## Ga4AsN3 (P-43m, cubic), germanium atom occupying a gallium lattice site, 1/16 substitution
PET-OMat-S (machine-learned potential) results
substitution energy: 0.76 eV

## Al3Ga3PSb5 (P3m1, trigonal)
LDA results
cell length a: 4.240 Å
c-axis lattice parameter: 20.74 Å

## HfSiC2(11-20) surface (P3m1, trigonal), 8.3 Å thin film
HSE06@PBE results
E_vac − E_CBM: 2.62 eV

## Janus SnSSe (P3m1, trigonal), two-dimensional crystal, layer count 2
PBE0@PBE results
theoretical E_g^dir: 2.567 eV